{"formula": "indium(III) iodate (In(IO3)3)", "sg": "#148", "xc": "r²SCAN+rVV10", "theoretical layer band gap [eV]": 4.17, "theoretical layer least direct gap [eV]": 4.27, "theoretical layer band gap with spin-orbit coupling [eV]": 4.13}
{"formula": "MnFe3Al2(010) surface", "sg": "#65", "case": "FeAl termination above MnFe", "xc": "r2SCAN meta-GGA", "moment within spheres of topmost atoms (Fe) [μB]": 2.75, "moment within spheres of topmost atoms (Mn) [μB]": 3.11}
{"formula": "Sr2RhSbO6", "sg": "#14", "case": "Si incorporated on the Sb sublattice (Si_{Sb}), at the chemical potential limit most favorable to the defect", "xc": "r²SCAN with HSE06 band edges", "formation energy with Fermi level at valence band top (charge 0) [eV]": 3.82, "formation energy with Fermi level at valence band top (charge -1) [eV]": 3.94}
{"formula": "NiCoP2S6", "sg": "#5", "xc": "r²SCAN+rVV10", "exfoliation energy [meV/Å²]": 18.3, "exfoliation energy [meV/atom]": 54, "layer ionisation energy [eV]": 6.12, "layer electron affinity [eV]": 4.99}
{"formula": "Ag2SiSe3", "sg": "#14", "case": "As incorporated on the Se sublattice (As_{Se}), at (0.34, 0.18, 0.02) on a 4e lattice site", "xc": "r²SCAN with HSE06 band edges", "zero phonon line (electron capture at charge 0) [eV]": 0.97, "relaxation energy (electron capture at charge 0) [eV]": 0.23, "mean phonon energy (electron capture at charge 0) [meV]": 32, "lower bound on the Huang Rhys factor (electron capture at charge 0)": 7.3, "classical barrier to nonradiative capture (electron capture at charge 0) [eV]": 0.58, "emission peak if radiative (electron capture at charge 0) [eV]": 0.73}
{"formula": "ordered ScSe0.25S0.75", "sg": "#65", "xc": "r2SCAN meta-GGA", "nearest neighbours (Sc–S) [Å]": 2.52, "nearest neighbours (Sc–Se) [Å]": 2.76}
{"formula": "hexagonal La2O3", "sg": "P-3m1", "case": "Ti on La's site", "xc": "DD-RSH-CAM", "transition level above valence band (+1/0) [eV]": 4.21, "transition level below conduction band (+1/0) [eV]": 2.08, "transition level above valence band (-2/-3) [eV]": 6.18, "transition level below conduction band (-2/-3) [eV]": 0.11}
{"formula": "Cu2CdGeTe2Se2", "sg": "#5", "case": "N incorporated on the Te sublattice (N_{Te})", "xc": "HSE06 hybrid DFT", "transition level above valence band (0/-1) [eV]": 0.04, "transition level below conduction band (0/-1) [eV]": 0.75}